Computed values

| Crystal | Symmetry | System | Theory | Remark | ⁴⁷Ti principal hyperfine coupling constant (smallest in magnitude) [MHz] | Principal value of A(⁴⁷Ti) with the second-largest magnitude [MHz] | Largest-magnitude principal value of the ⁴⁷Ti hyperfine tensor [MHz] | Core-polarization (CP) term of the ⁴⁷Ti contact hyperfine interaction [MHz] |
|---|---|---|---|---|---|---|---|---|
| anatase TiO2 | I41/amd | Cu on Ti's site, charge 0, spin 3/2, about C2v symmetry, nucleus: Ti with 6 O at 1.88 to 1.98 Å, 3.75 Å from the atom with the most spin, mean of 2 alike | HSE06 | hardly checked against measurements for such a metal; a lower, rearranged state exists | -0.91 | -1.13 | -2.07 | 0.27 |